| Crystal | Space group | System | Functional | Average DOS within approximately ±0.4 eV of the Fermi level [states/eV per atom] |
|---|---|---|---|---|
| Al₅AsN₄ | No. 8 | Sn_Al center (next to 4 N), 1 in 15 | r2SCAN+SOC | 0.074 |